DFT results

crystal  symmetry  system  method  remark  substitution energy [eV]
LuAu2In  Fm-3m  Al substituting for In, 1 in 8  DFT (r2SCAN)  -  -0.17
SrCa$_2$Cu$_3$O$_6$  P2/m  N-on-O substitution (NO) (site 1 of 2), 1 out of 12  PBE+D3  doubtful: it includes the strain energy of another functional's geometry  4.26
KY2CuS4  Cmcm  Pb substituting for Cu, 1 in 4  DFT (r2SCAN)  doubtful  3.36
cubic Ag$_2$O  Pn-3m  N-on-O substitution (NO), 1 out of 8  DFT (PBE)  doubtful  2.97
Si  I-43m  Ga on a lattice site (GaSi) (site 2 of 4), 1 out of 46  DFT (LDA)  doubtful: it includes the strain energy of another functional's geometry  1.26
epsilon-Fe2N-type W$_2$C  -  S-on-C substitution (SC) (site 2 of 2), 1 out of 9  PET-MAD-S 1.6 (machine-learned potential)  -  2.49
ordered In$_{0.5}$Ga$_{0.5}$S$_{0.25}$Se$_{0.75}$  P3m1  Pd-on-In substitution (PdIn) (next to 1 Ga and 3 Se), 1 out of 8  PET-OMat-S+D3(BJ) (machine-learned potential)  -  1.84
CuInS$_2$  P6$_3$/mmc  Zn-on-In substitution (ZnIn), 1 out of 8  SCAN  doubtful: it includes the strain energy of another functional's geometry  1.15
ordered W$_{0.5}$Mo$_{0.5}$O$_3$  P4mm  N-on-O substitution (NO) (next to 1 Mo), 1 out of 24  DFT (PBEsol)  -  4.60
Cd$_2$MnS$_3$  P3m1  Se-on-S substitution (SeS) (next to 3 Cd and 1 Mn), 1 out of 12  DFT (PBE)  not the ground state  0.21
BaZrO$_3$  I4/mcm  La-on-Zr substitution (LaZr), 1 out of 6  DFT (PBEsol)  doubtful: it includes the strain energy of another functional's geometry  4.01
ordered Na$_{0.25}$Li$_{1.75}$O  P-43m  Cd-on-Na substitution (CdNa), 1 out of 4  PBE+D3  doubtful: it includes the strain energy of another functional's geometry  3.09
W  Im-3m  Cr substituting for W, 1 in 32  DFT (r2SCAN)  -  0.61
GaAlO$_3$  Cm  Ge-on-Al substitution (GeAl) (6-fold site), 1 out of 6  PBE+D3(BJ)  doubtful: it includes the strain energy of another functional's geometry  5.28
WMo$_2$TaN$_4$  P-6m2  Sn-on-Mo substitution (SnMo), 1 out of 8  PET-OMat-S (machine-learned potential)  -  3.83
ordered InSe$_{0.5}$S$_{0.5}$  P-6m2  Te-on-Se substitution (TeSe), 1 out of 8  DFT (LDA)  doubtful: it includes the strain energy of another functional's geometry  0.59
ordered Sn$_{0.5}$Si$_{0.5}$O$_2$  P-42$_1$m  Bi-on-Sn substitution (BiSn), 1 out of 4  DFT (PBE)  doubtful: it includes the strain energy of another functional's geometry  2.79
GaAlNP  Pmm2  Sn-on-Ga substitution (SnGa), 1 out of 8  PET-OMAD-S (machine-learned potential)  -  1.14
ordered W$_{0.5}$Mo$_{0.5}$Se$_{1.5}$Te$_{0.5}$  P3m1  Bi-on-W substitution (BiW), 1 out of 4  PET-OMat-S (machine-learned potential)  doubtful: it includes the strain energy of another functional's geometry  3.53
WSiC$_2$  P3m1  Ga-on-Si substitution (GaSi) (site 2 of 3), 1 out of 12  r2SCAN+D3(BJ)-ATM  -  1.04
ordered TiGa$_{0.75}$Al$_{0.25}$  Pmmm  Sn-on-Ga substitution (SnGa) (site 1 of 3), 1 out of 12  PET-MAD-S 1.6 (machine-learned potential)  -  0.63
TiZrCN  R3m  Sn-on-Zr substitution (SnZr), 1 out of 7  DFT (r2SCAN)  -  6.06
Ti$_8$C$_5$  R-3m  Sc-on-Ti substitution (ScTi) (3-fold site), 1 out of 16  DFT (PBE)  -  0.44
icosahedral boron arsenide (B$_6$As)  -  C-on-B substitution (CB) (next to 6 B), 1 out of 24  DFT (PBE)  -  2.98